Computed values

revPBE predicts that a F-on-O substitution (site 4 of 6) in trigonal Zn2CdMg3O6 (P3m1) (sublattice concentration 1/18) (remark: doubtful: it includes the strain energy of another functional's geometry) has a substitution energy of -0.29 eV. MACE-MPA-0 (machine-learned potential) gives a Cl-on-S substitution (site 2 of 3) in orthorhombic BiCu3S3 (P212121) (sublattice concentration 1/12) a substitution energy of -0.32 eV. r2SCAN gives a C-on-P substitution (site 3 of 3) in monoclinic Ga2PAs (C2) (sublattice concentration 1/9) (remark: doubtful: it includes the strain energy of another functional's geometry) a substitution energy of 2.93 eV. r2SCAN predicts that a Sn-on-B substitution in calcite-type GaBO3 (sublattice concentration 1/8) (remark: doubtful: it includes the strain energy of another functional's geometry) has a substitution energy of 7.33 eV. PBE gives a Ru-on-Ti substitution (site 2 of 2) in trigonal Ti3Sr2BaO9 (P-3m1) (sublattice concentration 1/6) (remark: doubtful: it includes the strain energy of another functional's geometry) a substitution energy of 6.76 eV. PBE predicts that Ag substituting for Mg (site 1 of 3) in Mg7Ti (P-6m2) (1 in 21) has a substitution energy of -0.31 eV. MACE-MPA-0 (machine-learned potential) gives W substituting for Sc in ScCd3 (P63/mmc) (1 in 6) a substitution energy of 3.57 eV. LDA predicts that Mg substituting for In in In2SbAs (P-4m2) (1 in 16) (remark: doubtful: the cell isn't fully relaxed) has a substitution energy of -0.10 eV.